First-principles data

compound  case  method  remark  overall reaction energy, normalised to the number of atoms removed [eV]
MgF2(110)  reaction Mg* + 2 F* + Si(CH3)3(OCH3)(g) → Mg vacancy + MgF(OCH3)(g) + SiF(CH3)3(g) at a top Mg atom (originally bonded to 5 F), 1.58 nm² cell  rev-vdW-DF2//r2SCAN+rVV10  r2SCAN+rVV10 missed its lab check on which materials etch  5.58